DFT results

- a Si dangling bond (backed by two Si and one O) with added H near the interface of HfO2/SiO2 on Si(001), 0.6 Å into the Si from interface 1, the upper (001) face of Si against SiO2: DFT-r2SCAN (remark: one site in one model; a lower structure may be missing; the same calculation in HSE06 missed its lab check) hydrogen binding energy at εF = ε_VBM(Si), taking interstitial H at a depth of 6.5 Å in Si as the reference (positive when binding is favourable) 2.12 eV, energy required to move the bound H to an interstitial site 6.5 Å into the Si when the Fermi level lies at mid-gap of Si 2.62 eV, binding energy Eb vs. H_i located 6.5 Å into the Si (EF at the Si CBM, positive = bound) 2.61 eV